When tetragonal CoPt3Si4 in I4mm is calculated with GGA-PBE, the volume is 14.0 Å³/atom.